DFT results

r²SCAN predicts that Cs4KRb3Hg4Te4 [P222] has a volume of 42 Å³/atom.